Calculated properties

crystal & symmetry & system & functional & remark & result & expt. \\
\hline
SnNiPd2 & P4/mmm, no. 123 & - & PBEsol+DMFT & - & maximum long-time d-shell magnetic moment in the paramagnetic phase 0.190 Bohr magnetons; largest unscreened (instantaneous) d-shell local moment 0.991 Bohr magnetons; mass enhancement factor 1.800 & - \\
Ag4CdHgSn2S4Se4 & P1 & - & optPBE-vdW & - & mixing energy relative to Ag2CdSnS2Se2 and Ag2HgSnS2Se2 in the C2 structure 0.108 meV per atom & - \\
Y4AsP2 & P21/m & Zr substituting for Y (next to 4 P), 1 in 16 & r2SCAN & - & DOS near EF (about ±0.4 eV) 0.544 states/eV per atom & - \\
Fe3Ti2Sc & P4/mmm, no. 123 & vanadium substitutional on Ti, 1 out of 8 & r2SCAN & - & DOS near EF (about ±0.4 eV) 0.511 states/eV per atom & - \\
In4Sn4Bi3Sb & P-43m & - & rMS-RPBEl & - & E_form 0.09 eV atom⁻¹ & - \\
tetragonal perovskite potassium niobium oxide & - & - & PBEsol & - & unit-cell edge length a 3.970 Å; unit-cell parameter c 4.067 Å & a = 3.997, c = 4.063 Å (tetragonal) \\
AlInCu2S2Se2 (100) & C2, no. 5 & film thickness 11.0 Å & PBEsol & - & valence band maximum below the vacuum level 4.89 eV & - \\
Al2Ag2Co & R3m, no. 160 & Pt substitutional on Co, 1 out of 7 & LDA & doubtful: it includes the strain energy of another functional's geometry & ΔE_sub -1.37 eV & - \\
LaAsS & Pnma, no. 62 & neutral La vacancy, 48-atom supercell & r2SCAN & - & average outward displacement of the defect's nearest neighbors 0.027 Å; maximum host-atom displacement Δr_max 0.621 Å & - \\
Al12Cr & Im-3, no. 204 & - & PBEsol & - & volume 16.0 Å³/atom & - \\
MoSi2-type AlAu2 & - & In substitutional on Al, 1 out of 9 & PET-OMat-S (machine-learned potential) & - & ΔE_sub 0.87 eV & - \\
AlB3PAs3 & Pm, no. 6 & - & LDA & - & DOS near EF (about ±0.4 eV) 0.040 states/eV per atom & - \\
TaInMn2O6 & R3, no. 146 & neutral Ta-on-In antisite, 40-atom supercell & r2SCAN & - & net magnetic moment of the simulation cell (spin only) 1.926 Bohr magnetons; maximum atom-resolved spin moment 4.299 Bohr magnetons & - \\
NiTi2As & P21/m, no. 11 & - & PBEsol & - & DOS near EF (about ±0.2 eV) 0.834 states/eV per atom & - \\
Cu4Zr3Sc & P4/mmm, no. 123 & - & r2SCAN+SOC & doubtful: it includes the strain energy of another functional's geometry & E_form -0.14 eV atom⁻¹ & - \\
Sc6Ge2PS3 & P-1, no. 2 & Cl substitutional on S (site 2 of 2), 1 out of 9 & HSE06 & - & DOS near EF (about ±0.4 eV) 0.214 states/eV per atom & - \\